Task: estimate the DFT-PBEsol result for MgAgAs-type LuNiSb.
Answer: arithmetic mean of the Voigt and Reuss shear moduli 67.67 GPa, Hill Young's modulus E_H 167.8 GPa, C11 212.2 GPa, C12 55.11 GPa and C44 61.25 GPa

Q: What does PET-MAD-S 1.6 (machine-learned potential) give for ordered PtSe₀.₂₅S₀.₇₅ (I4̄2m)?
A: The arithmetic mean of the Voigt and Reuss shear moduli is 28.71 GPa, the Hill Young's modulus E_H is 79.86 GPa, the highest phonon frequency at q = 0 for the cell used in the calculation is 445.0 cm^-1, the energy of mixing ΔE_mix (reference states: PtS and PtSe, both in space group P42/mmc) is 18.48 meV atom⁻¹ and the Poisson's ratio from the Hill-averaged bulk and shear moduli is 0.391.

Task: estimate the Stillinger-Weber (force field) result for HgZn₃TeS₃ (Cm).
Answer: arithmetic mean of the Voigt and Reuss shear moduli 29.25 GPa, Hill Young's modulus E_H 77.98 GPa, highest phonon frequency at q = 0 for the cell used in the calculation 430.8 cm^-1, energy of mixing ΔE_mix (reference states: HgZn₃S₄ and HgZn₃Te₄, both in space group Cm) 29.15 meV atom⁻¹, Poisson's ratio from the Hill-averaged bulk and shear moduli 0.333 and longitudinal sound speed in the polycrystalline material 4.606 km/s

Task: estimate the PET-OMat-S (machine-learned potential) result for La₂ZnGa (P4/mmm).
Answer: arithmetic mean of the Voigt and Reuss shear moduli 24.01 GPa, Hill Young's modulus E_H 61.43 GPa, C11 66.97 GPa, C12 34.63 GPa, C13 37.39 GPa and C33 64.82 GPa

Q: What does MACE-MPA-0 (machine-learned potential) give for Ag₂GaAlSe₄ (I4̄2m)?
A: The arithmetic mean of the Voigt and Reuss shear moduli is 16.08 GPa, the Hill Young's modulus E_H is 43.47 GPa, the C11 is 57.08 GPa, the C12 is 41.88 GPa, the C13 is 42.17 GPa and the C33 is 79.47 GPa.

Task: estimate the PET-OMAD-S (machine-learned potential) result for CaBaTi2O6 (Amm2).
Answer: arithmetic mean of the Voigt and Reuss shear moduli 55.54 GPa, Hill Young's modulus E_H 139.6 GPa, Poisson's ratio from the Hill-averaged bulk and shear moduli 0.257, longitudinal sound speed in the polycrystalline material 5.871 km/s, polycrystalline transverse sound velocity 3.357 km/s and Θ_D (elastic) 479.3 K

Q: What does PET-OMAD-S+D3(BJ) (machine-learned potential) give for Li3TaSSe3 (R3m) (remark: doubtful: it relaxed to a cell whose proportions differ from the given one's by over 8%)?
A: The arithmetic mean of the Voigt and Reuss shear moduli is 4.66 GPa, the Hill Young's modulus E_H is 12.34 GPa, the C11 is 16.36 GPa, the C12 is 6.12 GPa, the C13 is 11.28 GPa and the C33 is 20.24 GPa.

Measurements on CdS (P63mc) find a shear modulus of 15 GPa, a Young's modulus of 41 GPa (polycrystal, 298 K) and a transverse speed of sound of 1.8 km/s (300 K). Measurements on CdS (hexagonal, P63mc) find a Poisson's ratio of 0.38 (293 K, polycrystal average from single-crystal data). Measurements on CdS (wurtzite, P63mc) find a longitudinal speed of sound of 4.24 km/s and a Debye temperature of 219 K (0 K).
Task: estimate the PET-OMAD-S (machine-learned potential) result for CdS (Cmc2₁).
Answer: arithmetic mean of the Voigt and Reuss shear moduli 16.59 GPa, Hill Young's modulus E_H 45.59 GPa, Poisson's ratio from the Hill-averaged bulk and shear moduli 0.374, longitudinal sound speed in the polycrystalline material 4.120 km/s, polycrystalline transverse sound velocity 1.851 km/s and Θ_D (elastic) 213.2 K

Task: estimate the PET-OMat-S+D3(BJ) (machine-learned potential) result for Sc6InGaN8 (R3m).
Answer: arithmetic mean of the Voigt and Reuss shear moduli 121.9 GPa, Hill Young's modulus E_H 303.9 GPa, C11 393.3 GPa, C12 119.6 GPa, C13 95.44 GPa and C33 392.6 GPa

Q: What does MACE-MPA-0 (machine-learned potential) give for Zr₄Au (I4/mmm)?
A: The arithmetic mean of the Voigt and Reuss shear moduli is 31.58 GPa, the Hill Young's modulus E_H is 86.42 GPa, the C11 is 163.2 GPa, the C12 is 71.48 GPa, the C13 is 102.2 GPa and the C33 is 112.6 GPa.

Task: estimate the MACE-MPA-0 (machine-learned potential) result for Ba₂CuIrGe₆ (Amm2).
Answer: arithmetic mean of the Voigt and Reuss shear moduli 30.32 GPa, Hill Young's modulus E_H 78.21 GPa, Poisson's ratio from the Hill-averaged bulk and shear moduli 0.289, longitudinal sound speed in the polycrystalline material 3.749 km/s, polycrystalline transverse sound velocity 2.041 km/s and Θ_D (elastic) 241.8 K

Task: estimate the PET-OMAD-S (machine-learned potential) result for SrZn2As2 (P-3m1).
Answer: arithmetic mean of the Voigt and Reuss shear moduli 34.71 GPa, Hill Young's modulus E_H 86.72 GPa, C11 116.1 GPa, C12 30.03 GPa, C13 32.68 GPa and C33 96.70 GPa